compound & case & method & remark & result \\
\hline
reaction MoCp2* + O* → Mo(cyclo[CCHCHCHCH])(Cp)* + OH* on Mo(110) & - & harmonic transition-state theory on r²SCAN+rVV10//rev-vdW-DF2 & the same calculation in rev-vdW-DF2 missed its lab check on barriers & log₁₀(k$_{1}$/s⁻¹), forward step, per site with θ = 1 for each adsorbed reactant, T = 200 °C -2.5; log₁₀(k$_{1}$/s⁻¹), forward step, per site with θ = 1 for each adsorbed reactant, T = 300 °C 0.2; log₁₀(k$_{1}$/s⁻¹), forward step, per site with θ = 1 for each adsorbed reactant, T = 400 °C 2.1; log10 of the reverse rate coefficient in s⁻¹ per surface site at 300 °C, for unit coverages of the reacting species 4.5 \\
CH_ad → C$_{ad}$ + H_ad on the (10$\bar{1}$1) surface of Ru & - & harmonic transition-state theory on RPBE//rev-vdW-DF2 & - & log10 k$_{fwd}$ (s⁻¹) at 200 °C 4.4; log10 k$_{fwd}$ (s⁻¹) at 300 °C 6.0; log10 k$_{fwd}$ (s⁻¹) at 400 °C 7.1; log10 of the reverse rate coefficient in s⁻¹ per surface site at 300 °C, for unit coverages of the reacting species 4.9 \\
reaction Ir(cod)* + O* → Ir* + cyclo[CH(O)CH2CH2CHCHCH2CH2CH]* on Ir(211) & cod: 1,5-cyclooctadiene & harmonic transition-state theory on rev-vdW-DF2 & this method missed its lab check on barriers; a much lower path may exist; only an estimate, as no saddle converged; further bonds break past the saddle & log₁₀(k$_{1}$/s⁻¹), forward step, per site with θ = 1 for each adsorbed reactant, T = 200 °C -23.8; log₁₀(k$_{1}$/s⁻¹), forward step, per site with θ = 1 for each adsorbed reactant, T = 300 °C -17.3; log₁₀(k$_{1}$/s⁻¹), forward step, per site with θ = 1 for each adsorbed reactant, T = 400 °C -12.8; log10 of the reverse rate coefficient in s⁻¹ per surface site at 300 °C, for unit coverages of the reacting species -6.8 \\
reaction cyclo[C(CH2CH3)CH2CH2CHCH]* → EtCpH* + H* on Rh(211) & EtCpH: 1-ethylcyclopentadiene & harmonic transition-state theory on rev-vdW-DF2 & this method missed its lab check on barriers & log10 k$_{fwd}$ (s⁻¹) at 200 °C 12.0; log10 k$_{fwd}$ (s⁻¹) at 300 °C 12.1; log10 k$_{fwd}$ (s⁻¹) at 400 °C 12.2; log10 of the reverse rate coefficient in s⁻¹ per surface site at 300 °C, for unit coverages of the reacting species 7.0 \\